Simulation summary

| Formula | Symmetry | Case | Functional | Remark | Surface energy [J m-2] |
|---|---|---|---|---|---|
| Rb2PdSe2 | Immm | (100) surface, 7.6 Å film | LDA | doubtful: it includes the strain energy of another functional's geometry | 0.8 |
| MgLaPdAg | R3m | (11-20) surface, 4.6 Å film | PET-OMAD-S (machine-learned potential) | - | 0.9 |
| Ni5CuAl4(110) surface | P4/mmm | 8.1 Å thick film | HSE06 | doubtful: it includes the strain energy of another functional's geometry | 1.7 |
| Ga2Si2O7(010) surface | P2_1/c | 14.1 Å thick film | r²SCAN | - | 1.2 |